First-principles data

the aqueous cleavage of the Zr-N bond of Zr(OH)3-NHZr(OH)3 (a cluster model of the oxidised surface of a nitride of Zr) by H2O2 (keeping its O-O bond), 3 further explicit waters, etchant at 1 mol/L, a path on which the metal first binds the new group by LC-ωPBE-D3(BJ)/SMD//B3LYP-D4 (remark: this method missed its lab check; in ωB97M-V/SMD it lies below a neighboring minimum, so is no barrier from that side; includes the metal's uptake of water; the metal may hold too few waters; forms with a further bridge, which can be much lower, were left out) => G_rel of the 3rd TS (H transfer, T = 25 °C, zero at separated reactants) -159.1 kJ mol⁻¹